crystal, system, method, remark, "binding energy relative to interstitial H 6.9 Å into amorphous InGaZn₄O₇, bound positive, Fermi level at the amorphous InGaZn₄O₇ valence band edge [eV]", "binding energy (positive if bound) relative to interstitial H 6.9 Å into the amorphous InGaZn₄O₇, Fermi level at mid-gap of amorphous InGaZn₄O₇ [eV]"
Sn_Zn with added H near the a-Al₂O₃/a-InGaZn₄O₇ interface, 0.3 Å into the a-InGaZn₄O₇ from interface 1, r2SCAN, one site in one model; its depth differs with its charge; not checked against measurements, -0.53, -0.53